1. ordered Sn₀.₅Ge₀.₅HfO₃, two-dimensional crystal: PBEsol+SOC (remark: doubtful: it includes the strain energy of another functional's geometry) energy of mixing from SnHfO3 and GeHfO3 as such sheets -0.539 meV/atom